Simulation summary

Q: What does r²SCAN molecular dynamics give for the recoil ejection of H from the surface of clean Si(100)-p(2×2) (buckled dimers) + 1.7 HBr/nm² (1.18 nm² slab at 0 K, H launched at 3.7 eV along the outward normal from 0.64 Å below the top atom, 1 bond to substrate Si, single run)?
A: The outward normal displacement of H at t = 2.14 fs is 0.53 angstrom, the outward normal displacement of H at t = 4.96 fs is 1.05 angstrom, the outward normal displacement of H at t = 9.24 fs is 1.56 angstrom and the outward normal displacement of H at t = 15.34 fs is 2.05 angstrom.